Calculations on BaTe3 (P-421m) with diffusion Monte Carlo on cohesion (with LDA's fixed nodes) yield an atomisation energy per atom calculated with diffusion QMC of 3.42 eV/atom. Calculations on Ca3N2 (R-3c) with diffusion Monte Carlo on cohesion (with LDA's fixed nodes) yield an atomisation energy per atom calculated with diffusion QMC of 3.90 eV/atom.